DFT results

At the BEEF-vdW level, the (11-20) surface of KBS2 (space group R-3c) (7.8 Å film) shows an IP of 4.32 eV.

At the HSE06 level, a (110)-oriented tetragonal Cs3H2F surface (space group I4/mmm) (6.1 Å film) shows an IP of 3.64 eV.

At the LDA level, a (11-20)-oriented trigonal MgZn2SSe2 surface (space group P3m1) (6.0 Å film) shows an IP of 6.05 eV.

According to MS0, the (110) surface of NaLi2Sb (space group Fm-3m) (7.2 Å film) has an IP of 3.98 eV.